First-principles data

Formula  Symmetry  Theory  Remark  Mixing energy relative to La$_3$Ag$_2$NiSn$_3$ and La$_3$Ag$_2$NiGa$_3$ in the P$\bar{6}$2m structure [meV atom⁻¹]
La$_3$Ag$_2$NiGa$_2$Sn  No. 38  PBEsol  doubtful  -1.590